First-principles data

Al in Fm3̄m, #225, rhodium on an aluminum site at a coherent twin boundary (CTB) on (111), with respect to the same site in the bulk | PBEsol on rescaled r2SCAN geometries (VASP) (remark: not checked against measurements) | segregation energy in a hexagonally stacked layer 0.0 Å from the fault centre: 0.024 eV | site energy at 2.3 Å from the fault center (cubic stacking): 0.144 eV | site energy at 4.6 Å from the fault center (cubic stacking): -0.023 eV
Si in Fd3̄m, #227, bismuth on a silicon site at a coherent twin boundary (CTB) on (111), defect charge 0, associated carrier present (high-doping regime), vs. its site in the bulk | HSE06 on r2SCAN geometries (VASP) (remark: not checked against measurements; the cell has little or no gap) | segregation energy in a hexagonally stacked layer 1.2 Å from the fault centre: -0.046 eV | site energy at 2.0 Å from the fault center (cubic stacking): -0.052 eV
Cu in Fm-3m, solute Al on the (100) surface, unreconstructed, with the step along [011], on the vicinal (9 -1 1) surface with terraces 11.4 Å wide, one Al per 7.6 Å of step, relative to Al in place of a top-layer Cu atom in the terrace's middle | PBEsol (remark: not checked against measurements) | site energy for substitution of a step-edge Cu atom: 0.04 eV | substitutional site energy at a surface-layer Cu position at the step bottom: -0.04 eV | site energy as a step-attached adatom (extra Cu atom referenced to the bulk): 0.39 eV | E_site (solute adatom on the terrace, μ_Cu = E_bulk per atom): 0.92 eV
SiC in P63mc, C on Si's site at the stacking fault (4,1) on (0001), 4H polytype, Zhdanov numbers counted towards the Si face, charge 0, relative to its cubic site in the bulk | r2SCAN (VASP) (remark: not checked against measurements) | site energy at 0.3 Å from the fault center toward the cation face (cubic stacking): 0.015 eV | segregation energy E_seg (negative if favorable) in locally cubic stacking, 2.2 Å from the fault center on the anion-face side: 0.011 eV | E_seg (hexagonal stacking, 2.8 Å from the fault midplane toward the cation face): 0.049 eV | segregation energy E_seg (negative if favorable) in locally cubic stacking, 4.7 Å from the fault center on the anion-face side: -0.011 eV | E_seg (hexagonal stacking, 10.4 Å from the fault midplane toward the cation face): 0.044 eV
Ge in Fd3̄m, #227, Ge-site In at the (111) ISF, charge state -1, relative to its bulk site | PBEsol on rescaled r2SCAN geometries (VASP) (remark: not checked against measurements) | segregation energy in a hexagonally stacked layer 0.4 Å from the fault centre: -0.023 eV | segregation energy in a hexagonally stacked layer 2.9 Å from the fault centre: -0.020 eV
Au in Fm-3m, Y on Au's site at the intrinsic stacking fault on (111), relative to its site in the bulk | r2SCAN (VASP) (remark: not checked against measurements) | segregation energy in a hexagonally stacked layer 1.2 Å from the fault centre: -0.032 eV | site energy at 3.6 Å from the fault center (cubic stacking): -0.026 eV | site energy at 6.0 Å from the fault center (cubic stacking): 0.001 eV | site energy at 10.7 Å from the fault center (cubic stacking): 0.002 eV
AlSb in F4̄3m, #216, Sb vacancy at the intrinsic stacking fault on (111), +1 charge state, referenced to the corresponding bulk site on the energetically favored side of the polar fault | HSE06 on r2SCAN geometries (VASP) (remark: not checked against measurements; the reference site may not be converged; a lower structure may be missing; uncertain by about 0.005 eV from the potential step across the fault) | site energy E_site in hexagonal (ABA) stacking at a distance of 0.5 Å from the central plane of the fault in the anion-face direction: -0.086 eV | E_seg (hexagonal stacking, 3.1 Å from the fault midplane toward the cation face): -0.163 eV
AlP in F4̄3m, #216, P-site As at the (111) ISF, charge state 0, relative to its bulk site | HSE06 on r2SCAN geometries (VASP) (remark: not checked against measurements) | site energy E_site in hexagonal (ABA) stacking at a distance of 0.4 Å from the central plane of the fault in the anion-face direction: -0.004 eV | E_seg (hexagonal stacking, 2.8 Å from the fault midplane toward the cation face): -0.003 eV